DFT results

formula, case, functional, remark, nuclear quadrupole interaction constant C_Q(¹¹⁵In) [MHz], asymmetry parameter of the nuclear quadrupole interaction
amorphous InGaZnO4 generated with a cooling rate of 270 K/ps, "In atom (bonded to 6 O at 2.07 to 2.35 Å), defect-free, quenched sample 1", r²SCAN, "such values missed their lab check, which had only other elements; a learned potential made the glass", -297, 0.66